DFT results

Cd6S3SeTe2 (space group Cm) by r2SCAN → calculated minimum vertical band gap 0.727 eV
beta-tin(II) selenide (space group Cmcm, no. 63), +1.5% biaxial strain in the (001) plane by M06-SX → calculated minimum vertical band gap 0.961 eV; vs observed: unstrained SnSe (Pnma): smallest direct gap = 1.3 eV (bulk)
Hg2Pb2STe3 (space group P3m1, no. 156) by TPSSh (remark: doubtful) → calculated minimum vertical band gap 0.606 eV
CaFr4P2 (space group R-3m, no. 166) by TASK → calculated minimum vertical band gap 1.276 eV
MgSe2Te4Zn5 (space group P3m1, no. 156) by DD-RSH-CAM → calculated minimum vertical band gap 1.914 eV
Cl3Si (space group R-3, no. 148) by PBEsol+D3(BJ) → calculated minimum vertical band gap 5.131 eV
PbSe4Te2Zn5 (space group P3m1, no. 156) by B3LYP → calculated minimum vertical band gap 1.448 eV
cesium monouranate (space group I4/mmm, no. 139) by HISS+SOC → calculated minimum vertical band gap 4.465 eV
LiSn2Cl5 (space group P1), +3% biaxial strain in the (001) plane by HSE12 → calculated minimum vertical band gap 3.541 eV
Ca2Cl6Pb (space group P-31m, no. 162), +0.75% biaxial strain in the (0001) plane by SOGGA11-X → calculated minimum vertical band gap 6.633 eV
Cd2Mg3S3Se2 (space group Imm2, no. 44), +1.6% biaxial strain in the (010) plane, other dimensions held by BEEF-vdW → calculated minimum vertical band gap 1.897 eV
wolframite-type InVO4 (space group P2/c), +0.8% biaxial strain in the (001) plane by GLLB-SC → calculated minimum vertical band gap 3.058 eV
Cd6S2Se3Te (space group Cm, no. 8), -0.8% biaxial strain in the (001) plane by GW (G0W0@r2SCAN) → calculated minimum vertical band gap 1.286 eV
SbSe2 (space group C2/m), started as C2 by HSE06+D3(BJ) → calculated minimum vertical band gap 1.332 eV
AlCu2O2Se2Y (space group P4mm, no. 99) by HSE06 (remark: doubtful) → calculated minimum vertical band gap 0.868 eV
ScGa2BN4 (space group R3m) by r2SCAN → calculated minimum vertical band gap 2.610 eV